compound & theory & remark & reaction enthalpy at 298 K [kJ/mol] & reaction entropy at 298 K and 1 bar [J/(mol K)] \\
\hline
gas-phase reaction Si(NHMe)(NMe2)3 → SiH(NMe2)3 + HN=CH2 & PBE0-D3(BJ) & not checked against measurements & 186.2 & 166 \\